DFT results

V4ZnAlC2 (P-6m2, no. 187), uniaxially strained by +3% along [1-100], zero transverse strain
functional: DFT-HSE06
density of states within about 0.2 eV of the Fermi level: 0.391 states/eV per atom
energy relative to the unstrained cell: 10.63 meV/atom
uniaxial stress, positive in tension: 9.989 GPa

ZnRhTe (F-43m, no. 216), +2.4% equibiaxial strain in (110), other strain components zero
functional: vdW-DF2
density of states within about 0.2 eV of the Fermi level: 0.664 states/eV per atom
mean Fermi velocity: 4.793 10⁵ m/s
energy relative to the unstrained cell: 10.31 meV/atom
mean in-plane stress, positive in tension: 3.066 GPa

BaPdSn2 (Cmcm, no. 63)
functional: OFR2
density of states within about 0.2 eV of the Fermi level: 0.522 states/eV per atom

PbTe3 (P4/nmm, no. 129)
functional: DFT (LDA)
density of states within about 0.2 eV of the Fermi level: 0.512 states/eV per atom

ZrScGa4 (P6/mmm)
functional: DFT-HSE06
density of states within about 0.2 eV of the Fermi level: 0.235 states/eV per atom

C40 TaGe2
functional: DFT (LDA)
density of states within about 0.2 eV of the Fermi level: 0.368 states/eV per atom

ZrTaSTe3 (P3m1, no. 156), -1.5% (0001) biaxial strain
functional: rVV10
density of states within about 0.2 eV of the Fermi level: 0.671 states/eV per atom
mean in-plane stress, positive in tension: -1.385 GPa

ZnIn8 (I4/mmm, no. 139), at a pressure of 2 GPa
functional: DFT-PBEsol
density of states within about 0.2 eV of the Fermi level: 0.420 states/eV per atom

CoNiS3 (R-3, no. 148)
functional: DFT-PBEsol
density of states within about 0.2 eV of the Fermi level: 0.738 states/eV per atom

LiOsI6 (R-3m, no. 166), at a pressure of 1 GPa
functional: DFT-r2SCAN
density of states within about 0.2 eV of the Fermi level: 0.593 states/eV per atom
spin polarisation near the Fermi level: -75.37 %
largest spin moment on one atom: 1.703 μB

hcp Al (P63/mmc, no. 194), uniaxial strain ∥ [0001]: +1.6%
functional: OFR2
density of states within about 0.2 eV of the Fermi level: 0.416 states/eV per atom
mean Fermi velocity: 14.49 10⁵ m/s

Sc3Ir2Hg3 (P-62m)
functional: MS-B86bl
density of states within about 0.2 eV of the Fermi level: 0.617 states/eV per atom